First-principles data

r2SCAN run on monoclinic calcium selenite (CaSeO3) (No. 4) finished: calculated electronic band gap = 4.53 eV
r2SCAN+U run on tetragonal BaMn2CmO6 (No. 123) finished: cell volume per atom = 11.8 Å³ per atom
r2SCAN run on rhombohedral Ba6CuIr (No. 148) finished: magnetic moment per atom = 0.08 μB/atom
r2SCAN run on monoclinic EuI3O9 (No. 14) finished: NV (300 K) = 1.1e+20 per cm³, energy separation to the next valence band of the same spin = 0.00 eV, absolute energy difference between the majority- and minority-spin VBMs = 0.05 eV
r2SCAN run on Sc2MgMnC (P4/mmm) finished: optical absorption per unit volume of a small spherical particle in water between 400 and 700 nm = 18 μm²/μm³, optical absorption per unit volume of a small spherical particle in water between 700 and 1350 nm = 5.7 μm²/μm³
r2SCAN+rVV10 shifted to the HSE06 gap run on tetragonal InK2Te4Tl (No. 121) finished: long-wavelength refractive index = 2.88, optical permittivity ε_opt = 8.32, n at 589 nm = 4.05, Δn(λ → ∞) = 0.373, optical anisotropy Δn (589 nm) = 0.275, direct-transition absorption onset at α = 1 × 10⁴ cm⁻¹ = 1.89 eV
r2SCAN run on PbGe2O6 (P-31m) finished: electric field gradient Vzz at O = -12.1 ×10²¹ V/m², O quadrupolar asymmetry parameter ηQ = 0.40, absolute value of eQV_zz/h at the oxygen nucleus = 7.48 MHz, highest ν_NQR(O) = 2.18 MHz
r2SCAN run on tetragonal F6PaRb2 (No. 136) finished: energy separation between the spin-up and spin-down valence band maxima = 5.50 eV, opposite-spin CBM relative to the overall CBM = 0.05 eV
r2SCAN run on orthorhombic CuGeRhS4 (No. 74) finished: mean Bader basin volume V_Bader of Cu = 14.0 Å^3, mean Bader basin volume V_Bader of Rh = 13.8 Å^3, mean Bader basin volume V_Bader of Ge = 10.9 Å^3, mean Bader basin volume V_Bader of S = 20.5 Å^3
r2SCAN run on tetragonal AuInPt6 (No. 123) finished: real part of the dielectric constant at a wavelength of 633 nm = -9.7, Im(ε) at 633 nm = 22
r2SCAN run on TbIr2Si2 (I4/mmm) finished: shear modulus = 116 GPa, Young's modulus E = 289 GPa, Poisson coefficient = 0.25, ρ_calc = 12.1 g/cm³, bulk modulus B = 188 GPa, universal elastic anisotropy (AU) = 0.15
r2SCAN+rVV10 run on orthorhombic K2MgSb2Sr (No. 26) finished: shortest Mg–Sb distance = 2.92 angstrom, shortest Sr–Sb distance = 3.33 angstrom, shortest K–Sb distance = 3.37 angstrom